PET-MAD-S 1.6+D3(BJ) (machine-learned potential) run on Al3 N4 Sc1 (space group P-43m), +1.6% [110] uniaxial strain finished: strain energy per atom = 2.116 meV per atom, uniaxial stress (+ tensile, − compressive) = 3.745 GPa
SevenNet-l3i5+D3(BJ) (machine-learned potential) run on Ge1 Ru2 Si1 (space group P21), (001) plane strained biaxially by -2% finished: strain energy per atom = 4.813 meV per atom, ⟨σ_∥⟩ (tension positive) = -3.062 GPa
PET-MAD-S 1.6 (machine-learned potential) run on C4 Si3 Sn1 (space group P3m1), (0001) plane strained biaxially by +0.75% finished: strain energy per atom = 1.962 meV per atom, ⟨σ_∥⟩ (tension positive) = 3.559 GPa
GGA-PBEsol run on Al2 As1 P1 (space group R3m), (0001) plane strained biaxially by +2.4% finished: strain energy per atom = 12.88 meV per atom, ⟨σ_∥⟩ (tension positive) = 3.840 GPa
MACE-MPA-0 (machine-learned potential) run on Ruddlesden-Popper Sr2HfO4 (space group I4/mmm), (100) biaxial strain, ε_∥ = +1.6%, ε_⊥ = 0 finished: strain energy per atom = 7.280 meV per atom, ⟨σ_∥⟩ (tension positive) = 4.501 GPa
PET-MAD-S 1.6+D3(BJ) (machine-learned potential) run on CdSnO3 (space group R32), +2.25% uniaxial strain along [1-100], other dimensions held finished: strain energy per atom = 5.056 meV per atom, uniaxial stress (+ tensile, − compressive) = 5.514 GPa
MACE-MPA-0 (machine-learned potential) run on ZnPdO2 (space group Pmna), -1% biaxial strain in the (010) plane finished: strain energy per atom = 1.229 meV per atom, ⟨σ_∥⟩ (tension positive) = -1.565 GPa
rigid-ion Morse (force field) run on O6 Sn1 Sr2 Ti1 (space group Fm-3m), -0.8% [110] uniaxial strain finished: strain energy per atom = 0.624 meV per atom, uniaxial stress (+ tensile, − compressive) = -1.975 GPa
PET-OMat-S (machine-learned potential) run on Ba1 O6 Sr1 Ti2 (space group Fm-3m), +1.5% [111] uniaxial strain finished: strain energy per atom = 2.441 meV per atom, uniaxial stress (+ tensile, − compressive) = 4.065 GPa
GGA-PBE run on Mg1 O4 Se1 (space group Cmcm), (001) plane strained biaxially by -1.5% finished: strain energy per atom = 3.234 meV per atom, ⟨σ_∥⟩ (tension positive) = -2.524 GPa
GGA-PBE run on rock-salt TlBr (space group Fm-3m), +1.2% uniaxial strain along [001] finished: strain energy per atom = 0.518 meV per atom, uniaxial stress (+ tensile, − compressive) = 0.350 GPa
PBE+D3(BJ) run on Bi3 Sb1 Se1 Te5 (space group Cm), (100) plane strained biaxially by +2% finished: strain energy per atom = 5.082 meV per atom, ⟨σ_∥⟩ (tension positive) = 1.245 GPa